Q: What does AM05 give for the (110) face of Fe6PtPdNi2 intermetallic (space group P4mm, tetragonal) (3.7 Å thick film)?
A: The density of states within about 0.2 eV of the Fermi level is 1.073 states/eV per atom, the spin polarisation near the Fermi level is -61.70 % and the largest spin moment on one atom is 3.217 μB.

Task: estimate the r2SCAN result for a thin (10-10)-oriented layer of MgNi2In intermetallic (thickness: approx. 11 Å, indexing: ordered cell).
Answer: density of states within about 0.2 eV of the Fermi level 0.678 states/eV per atom

Task: estimate the HSE06 result for the (110) face of sodium gallium oxide (NaGaO2) (space group I-42d, tetragonal) (3.7 Å thick film).
Answer: surface energy 0.70 J/m²

Q: What does vdW-DF2 give for Nb2VCr (space group C2)?
A: The calculated band gap is 0.00 eV.

Task: estimate the r2SCAN result for the (110) face of V4MoPt5 intermetallic (space group P4/mmm, tetragonal) (5.7 Å thick film).
Answer: work function 4.75 eV

Task: estimate the HISS result for the neutral point defect v_Al (next to 9 Al and 2 Ru) in RuRhAl12 intermetallic (space group Amm2, orthorhombic) (supercell size: 28 atoms).
Answer: density of states within about 0.4 eV of the Fermi level 0.225 states/eV per atom

Q: What does PBEsol give for Mn2RuAl5 intermetallic (space group Imm2, orthorhombic)?
A: The density of states within about 0.4 eV of the Fermi level is 0.683 states/eV per atom, the spin polarisation near the Fermi level is -47.81 %, the largest spin moment on one atom is 1.705 μB and the energy of mixing from Mn3Al5 and Ru3Al5 in the P4/mmm structure is 17.82 meV/atom.

Task: estimate the rev-vdW-DF2 result for the (10-10) surface of Ti2Rh3Cu (space group P-3m1) (3.7 Å film).
Answer: density of states within about 0.2 eV of the Fermi level 0.959 states/eV per atom

Task: estimate the r2SCAN result for the (11-20) face of cesium silver gold telluride (Cs2AgAuTe2) (space group P-6m2, hexagonal) (7.1 Å thick film).
Answer: electron affinity 2.33 eV

Q: What does HISS give for a 2D slab of ordered In0.25Ga0.75Se (space group Cm, monoclinic) (layer number N = 1) (remark: doubtful)?
A: The hole mass (harmonic mean over directions) is 4.569 m_e.

Q: What does rVV10 give for the neutral point defect v_H (10-fold site) in HfSeH2 (space group R-3m, rhombohedral) (32-atom cell, chemical potentials of the pure elements)?
A: The defect formation energy is 0.60 eV.

Q: What does mBEEF give for a thin (010)-oriented layer of Y6N5F (≈10-Å-thick layer, film plane {110} in the underlying cubic frame)?
A: The work function is 3.03 eV.

Task: estimate the PBEsol result for the point defect Fe_Si in akimotoite (MgSiO3) (space group R-3, rhombohedral) (1 of 14 replaced) (remark: doubtful).
Answer: substitution energy 4.83 eV

Task: estimate the r2SCAN+rVV10 result for the neutral point defect Li_i in yttrium vanadium oxide (Y6VO12) (space group R-3, rhombohedral) (38-atom cell, chemical potentials of the pure elements).
Answer: defect formation energy -3.41 eV

Q: What does r2SCAN+rVV10 give for TiMo2NbTe7Se (space group Pm)?
A: The volume is 25.8 Å³ per atom.

Task: estimate the GAM result for the (010) surface of Zn5S2SeTe2 (space group Cm) (6.0 Å film).
Answer: electron affinity 3.46 eV